{"compound": "the reactant complex of the gas-phase ligand exchange IrCl(CO)3 + BH3 → IrH(CO)3 + BH2Cl", "system": "singlet", "method": "ωB97M-V//ωB97X-D3(BJ)", "remark": "not checked against measurements", "enthalpy relative to the separated reactants at 298 K [kJ mol⁻¹]": -35.8}
{"compound": "gaseous SiMe2(OSiH3)", "system": "name: dimethyl(siloxo)silicon", "method": "B2GP-PLYP-D3(BJ)//ωB97X-D3(BJ)", "remark": "not checked against measurements", "vertical ionisation energy (VIE) [eV]": 7.36, "adiabatic ionization energy (AIE) [eV]": 6.02, "vertical electron affinity (VEA) [eV]": 0.39, "adiabatic electron affinity [eV]": 1.08, "anion VDE [eV]": 1.78}
{"compound": "a single Pd adatom at a close-packed step of W(110)", "method": "RPBE", "step attachment energy at the ascending step edge, relative to the terrace (negative if bound to the step) [eV]": -0.134}
{"compound": "WC", "space_group": "P-6m2", "system": "WC prototype, [2-1-10] tensile loading, all other stresses zero", "method": "DFT (r2SCAN)", "smallest Christoffel matrix eigenvalue ρv² over all directions at 20% tensile strain [GPa]": 49.2}